formula & symmetry & system & method & formation energy of the interstitial with the Fermi level at midgap, referenced to the pure element [eV] \\
\hline
Ca$_{2}$Bi$_{10}$O$_{17}$ & No. 1 & interstitial Si & the study of a defect (r²SCAN+rVV10, against HSE06's band edges) & -4.01 \\
rutile SnO$_{2}$ & No. 136 & interstitial Mn & the study of a defect (r²SCAN, against HSE06's band edges) & -1.91 \\
β-MgMoO$_{4}$ & No. 12 & interstitial Be & the study of a defect (r²SCAN, against HSE06's band edges) & -2.49 \\